Simulation summary

| formula | space group | case | functional | result |
|---|---|---|---|---|
| Sn3Ge7Si6 | Cm | - | hybrid DFT (HSE06) | D(E) averaged from about 0.4 eV below to about 0.4 eV above EF 0.023 states/eV per atom |
| YScIn6 | P4/mmm | substitutional germanium on the indium site (next to 8 In and 4 Y), 1 out of 24 | SevenNet-0 (machine-learned potential) | substitutional energy -0.1 eV |
| Li2Cu2TiS4 | I-42m | (001) surface, 5.6 Å film | DFT (r2SCAN) | average nearest-neighbour interatomic distance 2.244 Å; z_max − z_min of the slab's atomic positions 4.134 Å; minimum interatomic distance 2.209 Å |
| CuHgInTe3 | Cm | neutral interstitial tellurium, 36-atom cell, μi = μi(pure element) | PET-OMAD-S (machine-learned potential) | defect formation energy 1.6 eV |